How well do first-principles methods describe U3Si2 (P4/mbm)?

### Band gap
| source | value | notes |
|---|---|---|
| r2SCAN meta-GGA | 0.00 eV | calculated |
| expt. | 0 eV | β, D5a, metallic, no gap |

### Formation energy
| source | value | notes |
|---|---|---|
| the learned potential PET-OMATPES, at its own relaxed structure and not DFT's | -0.239 eV/atom | calculated |
| r2SCAN meta-GGA | -0.27 eV/atom | calculated |
| expt. | -40.7 kcal/mol, or -0.353 eV/atom | formation enthalpy, 298 K |

### Density
| source | value | notes |
|---|---|---|
| r2SCAN meta-GGA | 11.69 g/cm³ | calculated |
| expt. | 12.2 g/cm³ | tetragonal, X-ray density |